Calculated properties

Within a mean-field microkinetic model on r2SCAN+rVV10//rev-vdW-DF2 (worse than guessing on published processes), the thermal MoSi₂ ALD cycle MoF₅/purge/Si₃H₈/purge on Si-terminated hex-MoSi₂(101̄1) (doses: 10 Pa for 2 s then 100 Pa for 10 s, with 5 s purges) (remark: this model missed its lab check; some by-products' volatility is assumed; saturation is unsure, as dense layers rebuild the surface; a dose's limit may be the assumed depth at some temperatures) is found to have a lowest temperature of the ALD window (scanned from 50 to 400 °C) of 150 °C and a highest temperature of the ALD window (scanned from 50 to 400 °C) of 400 °C. Within a mean-field microkinetic model on optB88-vdW//rev-vdW-DF2 (worse than guessing on published processes), thermal ALD of rhodium on Rh(100) with RhCp(CO)2 as the precursor and O₃ as the co-reactant (doses: 10 Pa for 2 s then 100 Pa for 10 s, with 5 s purges) (remark: this model missed its lab check; the precursor already loosens a ligand as it lands; the model has no sink for the precursor's carbon, so any that stays limits growth; saturation is unsure, as dense layers rebuild the surface) is found to have a lowest temperature of the ALD window (scanned from 50 to 400 °C) of 175 °C.